Calculated properties

LiZnGa [Imm2], wavelength: 300, thickness: 10 | PBEsol, from the optical spectrum | intraband plasma energy ħω_p: 6.35 eV
ZrPt [Pm-3m] | r²SCAN, from the optical spectrum | intraband plasma energy ħω_p: 6.92 eV
Li₂AlSb [F-43m], wavelength: 250, thickness: 10 | PBEsol, from the optical spectrum | intraband plasma energy ħω_p: 4.86 eV
Y2AlSi2 [Immm] | r²SCAN, from the optical spectrum | intraband plasma energy ħω_p: 4.06 eV
Zr₄NCl₆ [P-3m1] | r²SCAN+rVV10, from the optical spectrum | intraband plasma energy ħω_p: 2.78 eV
CaCu₃Zn₂ [Cccm] | r²SCAN, from the optical spectrum | intraband plasma energy ħω_p: 6.65 eV
ThNi₂Si₂ [I4/mmm] | r²SCAN, from the optical spectrum | intraband plasma energy ħω_p: 5.21 eV
KBa₃Bi₄O₁₂ [R-3m] | r²SCAN, from the optical spectrum | intraband plasma energy ħω_p: 3.38 eV
Li₂Hg [P6/mmm] | r²SCAN, from the optical spectrum | intraband plasma energy ħω_p: 7.10 eV
ZrSn₂ [Fddd] | r²SCAN+rVV10, from the optical spectrum | intraband plasma energy ħω_p: 4.73 eV
NeHg₂SbF₆ [P2/m] | r²SCAN+rVV10, from the optical spectrum | intraband plasma energy ħω_p: 3.01 eV
NbSe₃ [Immm] | r²SCAN+rVV10, from the optical spectrum | intraband plasma energy ħω_p: 4.56 eV [observed: NbSe3 (P21/m): plasma energy = 1.15 eV (along chain direction)]